{"compound": "GaN", "system": "complex of As on the N site and Be on the Ga site (As_N–Be_Ga), charge 0, spin 1/2, about Cs symmetry, nucleus: Be with 3 N at 1.73 Å and 1 As at 2.28 Å, part of the defect, 2.28 Å from the atom with the most spin", "method": "DD-PBE0 on HSE06 geometries", "isotropic part of the beryllium-9 hyperfine coupling tensor [MHz]": 2.69, "axial component b of the beryllium-9 hyperfine tensor (A∥ = A_iso + 2b) [MHz]": -1.51, "beryllium-9 nuclear quadrupole coupling constant (NQCC) [MHz]": 1.59, "net spin within the atom's Voronoi cell [electrons]": 0.075}
{"compound": "monoclinic Ga2O3", "system": "complex of Be on the Ga site and Sn on the Ga site (Be_Ga–Sn_Ga), charge +1, spin 1/2, on the Ga site with 4 O at a mean 1.84 Å and the Ga site with 6 O at a mean 2.00 Å, about Cs symmetry, nucleus: Be with 3 O at 1.59 to 1.67 Å, part of the defect, 1.95 Å from the atom with the most spin", "method": "DD-PBE0 on HSE06 geometries", "isotropic part of the beryllium-9 hyperfine coupling tensor [MHz]": 2.29, "axial component b of the beryllium-9 hyperfine tensor (A∥ = A_iso + 2b) [MHz]": -1.08, "beryllium-9 nuclear quadrupole coupling constant (NQCC) [MHz]": 1.24, "net spin within the atom's Voronoi cell [electrons]": -0.006}